GaV2O5 (P-1) / r2SCAN+U / calculated band gap after filling with lithium: 0.61 eV
Y3Al3V2O12 (Ia-3d) / r2SCAN+U / calculated band gap after filling with lithium: 0.28 eV